{"formula": "Zr3Ti3GeSi2", "sg": "P-62m, hexagonal", "xc": "DFT (r2SCAN)", "reflectance at a wavelength of 450 nm [%]": 43, "reflectance at a wavelength of 550 nm [%]": 45, "reflectance at a wavelength of 633 nm [%]": 59, "reflectance at a wavelength of 650 nm [%]": 59}
{"formula": "C7H8ClNO2", "sg": "P21/c, monoclinic", "xc": "r2SCAN+rVV10 shifted to the HSE06 gap", "refractive index n along [010] at λ = 589 nm": 1.69, "refractive index at 589 nm in a direction 26° from the a axis": 1.77, "n at 589 nm along the indicatrix axis 18° from the crystallographic c axis": 1.93}